Calculated properties

Calculations on ordered Hg0.8Cd0.2Se0.4Te0.6 (space group Imm2) (-0.5% biaxial strain parallel to (010)) with PBEsol yield an energy relative to the unstrained cell of 0.348 meV/atom and a mean in-plane stress, positive in tension of -0.351 GPa. Calculations on LiYS2 (space group I41/amd) (+0.8% biaxial strain in the (001) plane) with r²SCAN yield an energy relative to the unstrained cell of 1.354 meV/atom and a mean in-plane stress, positive in tension of 1.295 GPa.